HSE06 predicts that a neutral silver monovacancy (7-fold site) in Sr₇Pd₂Ag₂ (space group Imm2) (33-site supercell, all Δμ = 0 relative to the elemental phases) (remark: doubtful: it includes the strain energy of another functional's geometry) has an E_form of 0.48 eV.

PBEsol gives neutral arsenic on the phosphorus site in Ga₃PAs₂ (space group C222₁) (24-site supercell, all Δμ = 0 relative to the elemental phases) an E_form of 0.20 eV.

HSE06 gives a neutral titanium monovacancy (site 2 of 2) in TiWN₂ (space group P3m1) (32-site supercell, all Δμ = 0 relative to the elemental phases) (remark: doubtful: it includes the strain energy of another functional's geometry) an E_form of 2.65 eV.

r2SCAN gives hcp Cu an average DOS within approximately ±0.4 eV of the Fermi level of 0.318 states/eV per atom.

TASK gives Pt substituting for Cu in L12 PdCu3 (space group Pm-3m) (1 in 24) an average DOS within approximately ±0.4 eV of the Fermi level of 0.346 states/eV per atom.

r2SCAN predicts that copper incorporated on the cobalt sublattice in TiCoNiZn (space group I-4m2) (1 out of 8) has an average DOS within approximately ±0.4 eV of the Fermi level of 0.598 states/eV per atom.

HSE06 predicts that gold incorporated on the zinc sublattice (next to 4 Te) in Zn₅SSe₂Te₂ (space group I-4m2) (1 out of 15) has a theoretical maximum gap around the Fermi energy of 1.434 eV and a theoretical electronic gap between occupied and empty levels of 0.000 eV.

r2SCAN gives a neutral Se vacancy (site 1 of 3) in Sc6ZnSe5 (space group C2/m) (36-atom cell) a mean radial shift ⟨Δr⟩ of the defect's first neighbours (negative if inward) of -0.014 angstrom and a largest displacement of a host atom of 0.035 angstrom.

PBEsol gives the (010) surface of BaCF (space group C2/m) (10.8 Å film) (remark: doubtful: the cell isn't fully relaxed) an ionization energy of 4.00 eV.

SCAN predicts that H substituting for O (4-fold site) in fergusonite YNbO4 (space group C2/c) (1 in 16) has a theoretical maximum gap around the Fermi energy of 3.123 eV and a theoretical electronic gap between occupied and empty levels of 0.590 eV. In experiments on undoped YNbO4 (C2/c), the band gap is 4.1 eV.

r2SCAN gives a neutral Pd-on-Al antisite in RhPdNiAl (space group F-43m) (32-atom cell, from the pure elements) an E_form of 2.47 eV.

HSE06+D3(BJ) gives the neutral zirconium self-interstitial in Zr₂Sn₂S₇Se (space group Pm) (24-atom supercell) a theoretical maximum gap around the Fermi energy of 0.480 eV and a theoretical electronic gap between occupied and empty levels of 0.000 eV.

r2SCAN gives the (11-20) surface of PdSe (space group R3m) (15.9 Å film) a vacuum work function of 5.26 eV.

TM predicts that Hf₄FePt (space group P4/mcc) has an average DOS within approximately ±0.4 eV of the Fermi level of 1.031 states/eV per atom.

mBEEF predicts that gold incorporated on the palladium sublattice in Y₃PdAg₂ (space group P4/mmm) (1 out of 4) has an average DOS within approximately ±0.4 eV of the Fermi level of 0.666 states/eV per atom.

PBEsol gives the neutral aluminum self-interstitial in wurtzite AlAs (48-atom supercell, As-rich conditions) an E_form of 3.63 eV.